Calculations on InNaGeSe₄ (No. 4) with the study of doping limits (r2SCAN+rVV10, against HSE06's band edges) yield a p-type dopability limit above the valence band edge of 1.16 eV.
Calculations on MgCd2Se3 (Cmc21) with the study of doping limits (r2SCAN+rVV10, against HSE06's band edges) yield a p-type dopability limit above the valence band edge of 0.00 eV, an E_C − E_F at the n-type doping limit of -0.52 eV and a max(n-type doping limit below CBM, p-type doping limit above VBM) of 0.00 eV.
Calculations on Na2Zn3Sn2S8 (P-4) with the study of doping limits (r2SCAN, against HSE06's band edges) yield a p-type dopability limit above the valence band edge of 0.96 eV, an E_C − E_F at the n-type doping limit of 0.64 eV and a lower of the n-type and p-type doping limits of 0.64 eV.
With the study of doping limits (r2SCAN+rVV10, against HSE06's band edges), we obtain for DyRbS₂ (No. 166) a p-type dopability limit above the valence band edge of -0.16 eV and an E_C − E_F at the n-type doping limit of -0.93 eV.
Calculations on AgF₃ (No. 14) with the study of doping limits (r2SCAN, against HSE06's band edges) yield a p-type dopability limit above the valence band edge of -0.05 eV.
Calculations on NaCl-type MgSe with the study of doping limits (r2SCAN, against HSE06's band edges) yield a p-type dopability limit above the valence band edge of -0.08 eV, an E_C − E_F at the n-type doping limit of -0.29 eV and a max(n-type doping limit below CBM, p-type doping limit above VBM) of -0.08 eV.
With the study of doping limits (r2SCAN+rVV10, against HSE06's band edges), we obtain for K2AsP2 (Fmmm) a p-type dopability limit above the valence band edge of -0.62 eV and an E_C − E_F at the n-type doping limit of -0.14 eV.
With the study of doping limits (r2SCAN, against HSE06's band edges), we obtain for AlScN₂ (No. 166) a p-type dopability limit above the valence band edge of 0.07 eV and an E_C − E_F at the n-type doping limit of -0.91 eV.
Calculations on AlGaCu₂Te₄ (No. 82) with the study of doping limits (r2SCAN, against HSE06's band edges) yield a p-type dopability limit above the valence band edge of -0.32 eV and an E_C − E_F at the n-type doping limit of 0.76 eV.
With the study of doping limits (r2SCAN+rVV10, against HSE06's band edges), we obtain for orthorhombic SiSe2 (Ibam) a p-type dopability limit above the valence band edge of -1.01 eV.
Calculations on AlSc₂Cu₃O₆ (No. 182) with the study of doping limits (r2SCAN, against HSE06's band edges) yield a p-type dopability limit above the valence band edge of -0.88 eV and an E_C − E_F at the n-type doping limit of 2.24 eV.
With the study of doping limits (r2SCAN, against HSE06's band edges), we obtain for AuNa₂KO₂ (No. 58) a p-type dopability limit above the valence band edge of -0.15 eV.
Calculations on In₇As₅Te₃ (No. 160) with the study of doping limits (r2SCAN+rVV10, against HSE06's band edges) yield a p-type dopability limit above the valence band edge of 0.86 eV and an E_C − E_F at the n-type doping limit of -0.45 eV.
Calculations on GaCsSe₂-mC64 (No. 15) with the study of doping limits (r2SCAN, against HSE06's band edges) yield a p-type dopability limit above the valence band edge of -0.13 eV and an E_C − E_F at the n-type doping limit of 0.04 eV.
Calculations on Ti₃Au₄O₈ (No. 166) with the study of doping limits (r2SCAN, against HSE06's band edges) yield a p-type dopability limit above the valence band edge of -0.15 eV and an E_C − E_F at the n-type doping limit of 1.86 eV.
Calculations on Cu₆GeSi₂S₉ (No. 1) with the study of doping limits (r2SCAN, against HSE06's band edges) yield a p-type dopability limit above the valence band edge of -0.41 eV and an E_C − E_F at the n-type doping limit of 0.66 eV.
With the study of doping limits (r2SCAN+rVV10, against HSE06's band edges), we obtain for TlScSe2 (R-3m) a p-type dopability limit above the valence band edge of -1.53 eV and an E_C − E_F at the n-type doping limit of 0.42 eV.
Calculations on GaZnON (No. 31) with the study of doping limits (r2SCAN, against HSE06's band edges) yield a p-type dopability limit above the valence band edge of 1.85 eV, an E_C − E_F at the n-type doping limit of -0.49 eV and a lower of the n-type and p-type doping limits of -0.49 eV.
Calculations on rutile SnO₂ (No. 136) with the study of doping limits (r2SCAN, against HSE06's band edges) yield a p-type dopability limit above the valence band edge of 0.58 eV and an E_C − E_F at the n-type doping limit of -2.52 eV.
With the study of doping limits (r2SCAN, against HSE06's band edges), we obtain for pyrochlore Ti₂Y₂O₇ a p-type dopability limit above the valence band edge of 1.56 eV and an E_C − E_F at the n-type doping limit of 0.43 eV.
With the study of doping limits (r2SCAN+rVV10, against HSE06's band edges), we obtain for GeS₂ (No. 137) a p-type dopability limit above the valence band edge of -0.78 eV and an E_C − E_F at the n-type doping limit of -0.33 eV.
With the study of doping limits (r2SCAN, against HSE06's band edges), we obtain for ScCuBaSe₃ (No. 63) a p-type dopability limit above the valence band edge of -0.62 eV and an E_C − E_F at the n-type doping limit of 0.39 eV.
With the study of doping limits (r2SCAN, against HSE06's band edges), we obtain for Zn₅MgO₆ (No. 5) a p-type dopability limit above the valence band edge of 0.15 eV and an E_C − E_F at the n-type doping limit of -1.75 eV.
With the study of doping limits (r2SCAN, against HSE06's band edges), we obtain for ZnAc₂O₄ (No. 62) a p-type dopability limit above the valence band edge of 1.10 eV and an E_C − E_F at the n-type doping limit of 0.50 eV.